Calculated properties

When one H2 molecule in WO3 in the amorphous state (most favorable site in one cell, center to nearest glass atom 2.9 Å before insertion, shortest contact after insertion 2.67 Å for H–O, no thermal motion) is calculated with r2SCAN+rVV10 (remark: a learned potential made the glass; its cells are open ones, with large voids; a structure isn't fully relaxed), the highest harmonic normal-mode frequency of the gas species with the glass network fixed is 4350 1/cm, the 2nd highest guest harmonic frequency in the frozen-host approximation is 320 1/cm, the 3rd highest harmonic frequency of the guest (host atoms fixed) is 270 1/cm, the 4th highest guest harmonic frequency in the frozen-host approximation is 210 1/cm, the 5th highest guest harmonic frequency in the frozen-host approximation is 190 1/cm and the 6th highest guest harmonic frequency in the frozen-host approximation is 180 1/cm.

We ran r2SCAN+rVV10 on one Xe atom in amorphous GeS2 (at one cell's bottleneck, in a ring of 12 Ge and 12 S atoms, centred 2.73 Å from the nearest atom of the undisturbed glass, closest contact Xe to S 3.35 Å, at the transition state) (remark: a learned potential made the glass; the top is approximate, as no saddle converged) and found that its highest harmonic normal-mode frequency of the gas species with the glass network fixed is 90 1/cm and its 2nd highest guest harmonic frequency in the frozen-host approximation is 50 1/cm.

When one He atom in Ta3N5 in the amorphous state (at one cell's bottleneck, in a ring of 4 Ta and 4 N atoms, centred 1.84 Å from the nearest atom of the undisturbed glass, closest contact He to N 2.04 Å, at the transition state) is calculated with r2SCAN+rVV10 (remark: a learned potential made the glass; bonds of the glass change), the highest harmonic normal-mode frequency of the gas species with the glass network fixed is 830 1/cm and the 2nd highest guest harmonic frequency in the frozen-host approximation is 750 1/cm.

We ran r2SCAN+rVV10 on one H2O molecule in LaAlO3 in the amorphous state (transition state at a single cell's bottleneck: centre to nearest atom of the empty glass 1.14 Å, shortest guest–glass separation H···O 1.40 Å) (remark: a learned potential made the glass; bonds of the glass change; for the intact gas, which may also react with the glass; the gas reacts beyond the saddle; one of the path's saddles is unconfirmed, so the barrier may be too low; a lower path may be missing) and found that its highest harmonic normal-mode frequency of the gas species with the glass network fixed is 2940 1/cm, its 2nd highest guest harmonic frequency in the frozen-host approximation is 2380 1/cm, its 3rd highest harmonic frequency of the guest (host atoms fixed) is 1700 1/cm, its 4th highest guest harmonic frequency in the frozen-host approximation is 1120 1/cm, its 5th highest guest harmonic frequency in the frozen-host approximation is 1050 1/cm and its 6th highest guest harmonic frequency in the frozen-host approximation is 860 1/cm.

When one Xe atom in TiSi2O6 in the amorphous state (most favorable site in one cell, center to nearest glass atom 3.06 Å before insertion, shortest contact after insertion 3.22 Å for Xe–O, no thermal motion) is calculated with r2SCAN+rVV10 (remark: a learned potential made the glass), the highest harmonic normal-mode frequency of the gas species with the glass network fixed is 80 1/cm, the 2nd highest guest harmonic frequency in the frozen-host approximation is 50 1/cm and the 3rd highest harmonic frequency of the guest (host atoms fixed) is 30 1/cm.

We ran r2SCAN+rVV10 on one He atom in In2O3 in the amorphous state (most favorable site in one cell, center to nearest glass atom 2.28 Å before insertion, shortest contact after insertion 2.36 Å for He–In, no thermal motion) (remark: a learned potential made the glass) and found that its highest harmonic normal-mode frequency of the gas species with the glass network fixed is 440 1/cm, its 2nd highest guest harmonic frequency in the frozen-host approximation is 350 1/cm and its 3rd highest harmonic frequency of the guest (host atoms fixed) is 300 1/cm.

We ran r2SCAN+rVV10 on one H2O molecule in amorphous ZrSiO4 (at one cell's bottleneck, in a ring of 4 Zr, 3 Si and 7 O atoms, centred 2.29 Å from the nearest atom of the undisturbed glass, closest contact H to O 1.90 Å, at the transition state) (remark: a learned potential made the glass; for the intact gas, which may also react with the glass) and found that its 7th highest guest harmonic frequency in the frozen-host approximation is 310 1/cm and its 8th highest guest harmonic frequency in the frozen-host approximation is 220 1/cm.

When one triplet O2 molecule in CaMgSi2O6 in the amorphous state (most favorable site in one cell, center to nearest glass atom 2.24 Å before insertion, shortest contact after insertion 2.48 Å for O–O, no thermal motion) is calculated with r2SCAN+rVV10 (remark: a learned potential made the glass; the search can miss sites where the gas takes an electron or reacts), the highest harmonic normal-mode frequency of the gas species with the glass network fixed is 1590 1/cm, the 2nd highest guest harmonic frequency in the frozen-host approximation is 260 1/cm, the 3rd highest harmonic frequency of the guest (host atoms fixed) is 220 1/cm, the 4th highest guest harmonic frequency in the frozen-host approximation is 150 1/cm, the 5th highest guest harmonic frequency in the frozen-host approximation is 140 1/cm and the 6th highest guest harmonic frequency in the frozen-host approximation is 90 1/cm.

When one H2O molecule in GeO2 in the amorphous state (at one cell's bottleneck, in a ring of 9 Ge and 9 O atoms, centred 2.26 Å from the nearest atom of the undisturbed glass, closest contact H to O 1.86 Å, at the transition state) is calculated with r2SCAN+rVV10 (remark: a learned potential made the glass; a lower path may be missing), the highest harmonic normal-mode frequency of the gas species with the glass network fixed is 3760 1/cm, the 2nd highest guest harmonic frequency in the frozen-host approximation is 3630 1/cm, the 3rd highest harmonic frequency of the guest (host atoms fixed) is 1570 1/cm, the 4th highest guest harmonic frequency in the frozen-host approximation is 750 1/cm, the 5th highest guest harmonic frequency in the frozen-host approximation is 680 1/cm and the 6th highest guest harmonic frequency in the frozen-host approximation is 300 1/cm.

When one HF molecule in Si40O70 model of amorphous SiOₓ with x = 1.75 (most favorable site in one cell, center to nearest glass atom 2.54 Å before insertion, shortest contact after insertion 1.63 Å for H–O, no thermal motion) is calculated with r2SCAN+rVV10 (remark: the glass is a bond-switching model), the highest harmonic normal-mode frequency of the gas species with the glass network fixed is 3430 1/cm, the 2nd highest guest harmonic frequency in the frozen-host approximation is 840 1/cm, the 3rd highest harmonic frequency of the guest (host atoms fixed) is 630 1/cm, the 4th highest guest harmonic frequency in the frozen-host approximation is 230 1/cm, the 5th highest guest harmonic frequency in the frozen-host approximation is 130 1/cm and the 6th highest guest harmonic frequency in the frozen-host approximation is 100 1/cm.

We ran r2SCAN+rVV10 on one N2 molecule in Al3O3N in the amorphous state (most favorable site in one cell, center to nearest glass atom 2.53 Å before insertion, shortest contact after insertion 2.59 Å for N–O, no thermal motion) (remark: a learned potential made the glass; bonds of the glass change; for the intact gas, which may also react with the glass) and found that its highest harmonic normal-mode frequency of the gas species with the glass network fixed is 2460 1/cm, its 2nd highest guest harmonic frequency in the frozen-host approximation is 280 1/cm, its 3rd highest harmonic frequency of the guest (host atoms fixed) is 260 1/cm, its 4th highest guest harmonic frequency in the frozen-host approximation is 220 1/cm, its 5th highest guest harmonic frequency in the frozen-host approximation is 180 1/cm and its 6th highest guest harmonic frequency in the frozen-host approximation is 100 1/cm.

When one CO molecule in hydrogenated amorphous silicon carbide (SiC:H) with 42% H (modelled as Si40C44H60) (at one cell's bottleneck, in a ring of 9 Si and 9 C atoms, centred 1.61 Å from the nearest atom of the undisturbed glass, closest contact C to H 1.85 Å, at the transition state) is calculated with r2SCAN+rVV10 (remark: the glass is a bond-switching model; for the intact gas, which may also react with the glass), the highest harmonic normal-mode frequency of the gas species with the glass network fixed is 2090 1/cm, the 2nd highest guest harmonic frequency in the frozen-host approximation is 320 1/cm, the 3rd highest harmonic frequency of the guest (host atoms fixed) is 290 1/cm, the 4th highest guest harmonic frequency in the frozen-host approximation is 200 1/cm and the 5th highest guest harmonic frequency in the frozen-host approximation is 170 1/cm.

When one He atom in La2Si2O7 in the amorphous state (at one cell's bottleneck, in a ring of 3 La, 1 Si and 4 O atoms, centred 1.54 Å from the nearest atom of the undisturbed glass, closest contact He to O 2.30 Å, at the transition state) is calculated with r2SCAN+rVV10 (remark: a learned potential made the glass; bonds of the glass change), the highest harmonic normal-mode frequency of the gas species with the glass network fixed is 670 1/cm and the 2nd highest guest harmonic frequency in the frozen-host approximation is 330 1/cm.

We ran r2SCAN+rVV10 on one NH3 molecule in Si44O66 model of amorphous SiOₓ with x = 1.5 (most favorable site in one cell, center to nearest glass atom 2.2 Å before insertion, shortest contact after insertion 1.96 Å for N–Si, no thermal motion) (remark: the glass is a bond-switching model) and found that its 7th highest guest harmonic frequency in the frozen-host approximation is 850 1/cm, its 8th highest guest harmonic frequency in the frozen-host approximation is 780 1/cm, its 9th highest guest harmonic frequency in the frozen-host approximation is 450 1/cm, its 10th highest guest harmonic frequency in the frozen-host approximation is 280 1/cm, its 11th highest guest harmonic frequency in the frozen-host approximation is 250 1/cm and its 12th highest guest harmonic frequency in the frozen-host approximation is 220 1/cm.

When one Ar atom in InGaZnO4 in the amorphous state (most favorable site in one cell, center to nearest glass atom 2.1 Å before insertion, shortest contact after insertion 2.70 Å for Ar–O, no thermal motion) is calculated with r2SCAN+rVV10 (remark: a learned potential made the glass; bonds of the glass change), the highest harmonic normal-mode frequency of the gas species with the glass network fixed is 250 1/cm, the 2nd highest guest harmonic frequency in the frozen-host approximation is 170 1/cm and the 3rd highest harmonic frequency of the guest (host atoms fixed) is 130 1/cm.

When one triplet O2 molecule in Nb2O5 in the amorphous state (at one cell's bottleneck, in a ring of 5 Nb and 5 O atoms, centred 2.16 Å from the nearest atom of the undisturbed glass, closest contact O to O 2.47 Å, at the transition state) is calculated with r2SCAN+rVV10 (remark: a learned potential made the glass; the search can miss sites where the gas takes an electron or reacts), the highest harmonic normal-mode frequency of the gas species with the glass network fixed is 1590 1/cm, the 2nd highest guest harmonic frequency in the frozen-host approximation is 290 1/cm, the 3rd highest harmonic frequency of the guest (host atoms fixed) is 280 1/cm, the 4th highest guest harmonic frequency in the frozen-host approximation is 260 1/cm and the 5th highest guest harmonic frequency in the frozen-host approximation is 250 1/cm.

When one Xe atom in amorphous SiO2 of ordinary density, built by bond switching (at one cell's bottleneck, in a ring of 10 Si and 10 O atoms, centred 2.56 Å from the nearest atom of the undisturbed glass, closest contact Xe to O 2.92 Å, at the transition state) is calculated with r2SCAN+rVV10 (remark: the glass is a bond-switching model), the highest harmonic normal-mode frequency of the gas species with the glass network fixed is 140 1/cm and the 2nd highest guest harmonic frequency in the frozen-host approximation is 90 1/cm.

We ran r2SCAN+rVV10 on one N2 molecule in Si2N2O in the amorphous state (at one cell's bottleneck, in a ring of 7 Si, 5 N and 2 O atoms, centred 1.54 Å from the nearest atom of the undisturbed glass, closest contact N to O 2.27 Å, at the transition state) (remark: a learned potential made the glass; for the intact gas, which may also react with the glass) and found that its highest harmonic normal-mode frequency of the gas species with the glass network fixed is 2400 1/cm, its 2nd highest guest harmonic frequency in the frozen-host approximation is 480 1/cm, its 3rd highest harmonic frequency of the guest (host atoms fixed) is 330 1/cm, its 4th highest guest harmonic frequency in the frozen-host approximation is 260 1/cm and its 5th highest guest harmonic frequency in the frozen-host approximation is 230 1/cm.

When one N2 molecule in amorphous Y2Si2O7 (at one cell's bottleneck, in a ring of 4 Y, 2 Si and 6 O atoms, centred 1.15 Å from the nearest atom of the undisturbed glass, closest contact N to O 2.32 Å, at the transition state) is calculated with r2SCAN+rVV10 (remark: a learned potential made the glass; bonds of the glass change; a lower path may be missing), the highest harmonic normal-mode frequency of the gas species with the glass network fixed is 2420 1/cm, the 2nd highest guest harmonic frequency in the frozen-host approximation is 380 1/cm, the 3rd highest harmonic frequency of the guest (host atoms fixed) is 340 1/cm, the 4th highest guest harmonic frequency in the frozen-host approximation is 270 1/cm and the 5th highest guest harmonic frequency in the frozen-host approximation is 220 1/cm.